Simulation summary

With ωB97M-V//ωB97X-D3(BJ), we obtain for the gas-phase dissociative ionization e⁻ + Ru(allyl)Br(CO)2 → Ru(allyl)Br(CO)⁺ + CO + 2 e⁻ (remark: not checked against measurements) an Eth (thermochemical, 0 K) of 9.26 eV.
Calculations on a Cu interstitial in quartz (SiO2) in P3221, trigonal with r2SCAN yield a net atomic charge of Cu from Bader analysis, defect charge state +2 of 1.27 e, a net atomic charge of Cu from Bader analysis, defect charge state +1 of 0.73 e and a net atomic charge of Cu from Bader analysis, defect charge state -1 of -0.06 e.